formula, space group, experiment, functional, remark, result
ZnNi2WO6, R3, -, r²SCAN+U and HSE06, -, electronic permittivity 4.75; ionic permittivity 14.2; refractive index 2.18; birefringence 0.075; reflectance below the gap 0.138; electronic polarisability 14.0 Å³ per formula unit
LiTbSe2, R-3m, -, HSE06, -, electronic permittivity 6.00; refractive index 2.45; birefringence 0.204; reflectance below the gap 0.177; electronic polarisability 13.9 Å³ per formula unit
Cs2Mn3S4, "Ibam, orthorhombic", -, HSE06, -, electronic permittivity 4.30; refractive index 2.07; birefringence 0.133; reflectance below the gap 0.122; electronic polarisability 29.0 Å³ per formula unit
RbTbZnTe3, "Cmcm, orthorhombic", -, r²SCAN and r²SCAN+rVV10, -, electronic permittivity 6.25; ionic permittivity 5.73; refractive index 2.50; birefringence 0.441; reflectance below the gap 0.184; electronic polarisability 30.9 Å³ per formula unit
Ca2MgMoO6, "C2/m, monoclinic", -, HSE06, -, electronic permittivity 4.20; refractive index 2.05; birefringence 0.023; reflectance below the gap 0.119; electronic polarisability 14.2 Å³ per formula unit
SrMg2N2, "P-3m1, trigonal", -, HSE06, -, electronic permittivity 5.11; refractive index 2.26; birefringence 0.079; reflectance below the gap 0.150; electronic polarisability 9.89 Å³ per formula unit
SrRhTeO6, P-31c, -, r²SCAN and HSE06, -, electronic permittivity 4.10; ionic permittivity 5.87; refractive index 2.03; birefringence 0.414; reflectance below the gap 0.115; electronic polarisability 15.4 Å³ per formula unit
YSc2In3Se6, C2/m, -, r²SCAN and r²SCAN+rVV10, -, electronic permittivity 10.1; ionic permittivity 27.7; refractive index 3.17; birefringence 0.323; reflectance below the gap 0.271; electronic polarisability 56.0 Å³ per formula unit
Ag3VTe4, "P-43m, cubic", -, HSE06, -, electronic permittivity 7.17; refractive index 2.68; birefringence 0.000; reflectance below the gap 0.208; electronic polarisability 40.5 Å³ per formula unit
NdTiO3, "Pnma, orthorhombic", -, r²SCAN+U and HSE06, -, electronic permittivity 4.97; ionic permittivity 14.3; refractive index 2.23; birefringence 0.044; reflectance below the gap 0.145; electronic polarisability 8.40 Å³ per formula unit
TlZnPO4, P21, -, r2SCAN, -, electronic permittivity 3.28; ionic permittivity 9.35; refractive index 1.81; birefringence 0.001; reflectance below the gap 0.083; electronic polarisability 10.8 Å³ per formula unit
KCr(SO4)2, P-3, -, r²SCAN+U and HSE06, -, electronic permittivity 2.67; ionic permittivity 3.84; refractive index 1.63; birefringence 0.051; reflectance below the gap 0.058; electronic polarisability 13.5 Å³ per formula unit
Nd3ReO7, Cmcm, -, HSE06, -, electronic permittivity 4.72; refractive index 2.17; birefringence 0.069; reflectance below the gap 0.137; electronic polarisability 20.4 Å³ per formula unit
BaVAsO6, "P312, trigonal", -, HSE06, -, electronic permittivity 4.06; refractive index 2.02; birefringence 0.311; reflectance below the gap 0.113; electronic polarisability 14.9 Å³ per formula unit
YCu3S3, "R-3, rhombohedral", -, HSE06, -, electronic permittivity 7.46; refractive index 2.73; birefringence 0.148; reflectance below the gap 0.215; electronic polarisability 19.9 Å³ per formula unit
SbO2F, "Cc, monoclinic", -, r2SCAN, -, electronic permittivity 3.59; ionic permittivity 8.07; refractive index 1.90; birefringence 0.123; reflectance below the gap 0.096; electronic polarisability 5.55 Å³ per formula unit
orthorhombic perovskite PrGaO3, -, -, HSE06, -, electronic permittivity 4.30; refractive index 2.07; birefringence 0.035; reflectance below the gap 0.122; electronic polarisability 7.31 Å³ per formula unit
Zr2O(AsO4)2, C2/m, -, r2SCAN, -, electronic permittivity 3.44; ionic permittivity 7.29; refractive index 1.86; birefringence 0.056; reflectance below the gap 0.090; electronic polarisability 19.9 Å³ per formula unit
6H-perovskite Ba3ZnRu2O9, -, -, r²SCAN and HSE06, -, electronic permittivity 5.11; ionic permittivity 16.2; refractive index 2.26; birefringence 0.202; reflectance below the gap 0.149; electronic polarisability 28.3 Å³ per formula unit
Na3ReO5, "P3121, trigonal", -, HSE06, -, electronic permittivity 2.90; refractive index 1.70; birefringence 0.012; reflectance below the gap 0.068; electronic polarisability 10.9 Å³ per formula unit
Mn2ZrF8, "I-4, tetragonal", -, r²SCAN+U and HSE06, -, electronic permittivity 2.44; ionic permittivity 9.91; refractive index 1.56; birefringence 0.006; reflectance below the gap 0.048; electronic polarisability 10.5 Å³ per formula unit
Mg5CrS6, "C2/m, monoclinic", -, r²SCAN and PBEsol+U, has imaginary modes, electronic permittivity 6.27; refractive index 2.50; birefringence 0.016; reflectance below the gap 0.184; electronic polarisability 31.9 Å³ per formula unit; highest polar longitudinal frequency 393 cm-1
Ca3ZnO4, P4/mmm, -, HSE06, -, electronic permittivity 3.68; refractive index 1.92; birefringence 0.008; reflectance below the gap 0.099; electronic polarisability 11.6 Å³ per formula unit
Bi2CoO3(SO4), "Pbcm, orthorhombic", -, r²SCAN+U+rVV10 and HSE06, -, electronic permittivity 3.92; ionic permittivity 12.2; refractive index 1.98; birefringence 0.124; reflectance below the gap 0.108; electronic polarisability 17.6 Å³ per formula unit
orthorhombic CsH2AsO4, -, "CsH2AsO4 (I-42d): refractive index = 1.57 (single crystal, at 347 nm, along c, 293 K)", HSE06, -, electronic permittivity 2.35; refractive index 1.53; birefringence 0.028; reflectance below the gap 0.044; electronic polarisability 9.50 Å³ per formula unit
CaNb2F12, "C2, monoclinic", -, HSE06, -, electronic permittivity 2.19; refractive index 1.48; birefringence 0.007; reflectance below the gap 0.037; electronic polarisability 14.4 Å³ per formula unit
Sr2MgSbAs, "Cmc21, orthorhombic", -, r²SCAN and r²SCAN+rVV10, -, electronic permittivity 7.99; ionic permittivity 5.84; refractive index 2.83; birefringence 0.050; reflectance below the gap 0.228; electronic polarisability 26.0 Å³ per formula unit
AgCu(BF4)2, "P-3m1, trigonal", -, r2SCAN, has imaginary modes, electronic permittivity 2.07; refractive index 1.44; birefringence 0.002; reflectance below the gap 0.032; electronic polarisability 9.93 Å³ per formula unit; highest polar longitudinal frequency 1156 cm-1
AgBSe2, "C2/c, monoclinic", -, HSE06, -, electronic permittivity 7.19; refractive index 2.68; birefringence 0.326; reflectance below the gap 0.209; electronic polarisability 12.7 Å³ per formula unit
RbHoS2, R-3m, -, HSE06, -, electronic permittivity 4.36; refractive index 2.09; birefringence 0.187; reflectance below the gap 0.124; electronic polarisability 13.4 Å³ per formula unit
Ag2Mn3V3O12, "C2/c, monoclinic", -, r²SCAN+U and HSE06, -, electronic permittivity 5.05; ionic permittivity 7.51; refractive index 2.25; birefringence 0.146; reflectance below the gap 0.148; electronic polarisability 33.9 Å³ per formula unit
Zn3BeSe4, "P-43m, cubic", -, HSE06, -, electronic permittivity 5.92; refractive index 2.43; birefringence 0.000; reflectance below the gap 0.174; electronic polarisability 25.2 Å³ per formula unit